First-principles data

crystal & system & method & remark & E_rel (refs. bulk P42/mnm rutile and free H2O, 0 K) [meV per cation] & bulk transformation energy from rutile (P42/mnm) to the polymorph from which the slab was cut [meV per cation] \\
\hline
6-cation-layer free-standing (100) slab of α-PbO2-structured GeO2 (Pbcn) & indexing cell 4.3 Å × 5.3 Å × 4.8 Å, H2O uptake of 3 per 25 Å² per side & r2SCAN+rVV10 & not checked against measurements & -83.2 & 99.7 \\